DFT results

Compound	Space group	Functional	Remark	Result
Cu4LiPAs2	P4/mmm	PET-MAD-S 1.6 (machine-learned potential)	-	elastic stiffness constant C11 56.61 GPa; elastic stiffness constant C12 40.22 GPa; elastic stiffness constant C13 50.64 GPa; elastic stiffness constant C33 124.1 GPa; elastic stiffness constant C44 -11.60 GPa
Sc2CH2	I-4m2	PET-OMAD-S (machine-learned potential)	doubtful: the cell is unstable against strain in DFT	elastic stiffness constant C11 88.22 GPa; elastic stiffness constant C12 37.56 GPa; elastic stiffness constant C13 43.94 GPa; elastic stiffness constant C33 101.0 GPa; elastic stiffness constant C44 -19.46 GPa
CuLu3S3Te2	P-62m	PET-OMAD-S (machine-learned potential)	-	elastic stiffness constant C11 60.10 GPa; elastic stiffness constant C12 49.85 GPa; elastic stiffness constant C13 27.70 GPa; elastic stiffness constant C33 45.56 GPa; elastic stiffness constant C44 -5.49 GPa
PbZnSeTe	P3m1	DFT-r2SCAN	doubtful: the cell is unstable against strain in DFT	elastic stiffness constant C11 64.97 GPa; elastic stiffness constant C12 23.81 GPa; elastic stiffness constant C13 12.02 GPa; elastic stiffness constant C33 32.38 GPa; elastic stiffness constant C44 -10.98 GPa
In	Im-3m	PET-OMat-S (machine-learned potential)	-	elastic stiffness constant C11 43.30 GPa; elastic stiffness constant C12 35.21 GPa; elastic stiffness constant C44 -0.10 GPa
PbHgS2	P-4m2	DFT-PBE	doubtful: the cell is unstable against strain in DFT	elastic stiffness constant C11 53.39 GPa; elastic stiffness constant C12 30.49 GPa; elastic stiffness constant C13 37.94 GPa; elastic stiffness constant C33 50.23 GPa; elastic stiffness constant C44 -16.27 GPa
BaRuO2S	P4/mmm	MACE-MPA-0 (machine-learned potential)	-	elastic stiffness constant C11 162.0 GPa; elastic stiffness constant C12 165.2 GPa; elastic stiffness constant C13 63.20 GPa; elastic stiffness constant C33 100.6 GPa; elastic stiffness constant C44 30.23 GPa
NbTaNa2O6	R-3	MACE-MPA-0+D3(BJ) (machine-learned potential)	-	elastic stiffness constant C11 264.3 GPa; elastic stiffness constant C12 84.57 GPa; elastic stiffness constant C13 87.12 GPa; elastic stiffness constant C33 235.1 GPa; elastic stiffness constant C44 -0.20 GPa
Ga2InNSb2	I-4m2	PET-MAD-S 1.6 (machine-learned potential)	-	elastic stiffness constant C11 58.98 GPa; elastic stiffness constant C12 66.21 GPa; elastic stiffness constant C13 56.37 GPa; elastic stiffness constant C33 86.39 GPa; elastic stiffness constant C44 9.07 GPa
InBN2	R3m	DFT-PBE	doubtful: the cell is unstable against strain in DFT	elastic stiffness constant C11 -928.0 GPa; elastic stiffness constant C12 1255 GPa; elastic stiffness constant C13 102.1 GPa; elastic stiffness constant C33 503.4 GPa; elastic stiffness constant C44 20.88 GPa
AlCuC2O6	R-3	MACE-MPA-0 (machine-learned potential)	-	elastic stiffness constant C11 230.8 GPa; elastic stiffness constant C12 76.60 GPa; elastic stiffness constant C13 51.40 GPa; elastic stiffness constant C33 109.2 GPa; elastic stiffness constant C44 1.19 GPa
GaBAsSb	P3m1	PET-OMAD-S (machine-learned potential)	doubtful: the cell is unstable against strain in DFT	elastic stiffness constant C11 130.7 GPa; elastic stiffness constant C12 42.87 GPa; elastic stiffness constant C13 38.61 GPa; elastic stiffness constant C33 87.17 GPa; elastic stiffness constant C44 -10.46 GPa